Calculated properties

| compound | symmetry | case | functional | remark | energy relative to the Pm order [meV/atom] |
|---|---|---|---|---|---|
| orthorhombic In2GaAlSb4 | Fmm2, #42 | - | PBE+D3 | doubtful: it includes the strain energy of another functional's geometry | -0.736 |
| monoclinic MgZnO2 | Cm, #8 | ordered Cm structure | LDA | - | -2.261 |
| TaNbO5 | P1 | P1 order with 67% unlike pairs | HSE06 | doubtful: it includes the strain energy of another functional's geometry | -11.07 |